First-principles data

VSb₃(PO₄)₆ in R3, No. 146 by r²SCAN+U => V 3d electron count per atom (filled states) 3.0, normalized first moment of the occupied V 3d projected density of states about the VBM -2.15 eV, Sb 5s electron count per atom (filled states) 0.6, normalized first moment of the occupied Sb 5s projected density of states about the VBM -12.36 eV, Sb 5p electron count per atom (filled states) 1.1, normalized first moment of the occupied Sb 5p projected density of states about the VBM -8.91 eV
LaAg₂F₆ in C2/m, No. 12 by r2SCAN => Ag 4d electron count per atom (filled states) 9.6, barycentre of the filled part of the Ag 4d band referenced to the Fermi energy -2.31 eV, La 5d electron count per atom (filled states) 0.8, barycentre of the filled part of the La 5d band referenced to the Fermi energy -4.23 eV, La 4f electron count per atom (filled states) 0.2, barycentre of the filled part of the La 4f band referenced to the Fermi energy -3.50 eV
MgCo₂In₅ in P4₂/m, No. 84 by r2SCAN => Co 3d electron count per atom (filled states) 8.0, barycentre of the filled part of the Co 3d band referenced to the Fermi energy -1.66 eV, In 5s electron count per atom (filled states) 1.2, barycentre of the filled part of the In 5s band referenced to the Fermi energy -5.70 eV, In 5p electron count per atom (filled states) 2.2, barycentre of the filled part of the In 5p band referenced to the Fermi energy -3.44 eV
HfZr₂Pd₄P₄ in Pm, No. 6 by r2SCAN => Hf 5d electron count per atom (filled states) 3.0, barycentre of the filled part of the Hf 5d band referenced to the Fermi energy -3.42 eV, Zr 4d electron count per atom (filled states) 3.1, barycentre of the filled part of the Zr 4d band referenced to the Fermi energy -3.15 eV, Pd 4d electron count per atom (filled states) 9.2, barycentre of the filled part of the Pd 4d band referenced to the Fermi energy -3.96 eV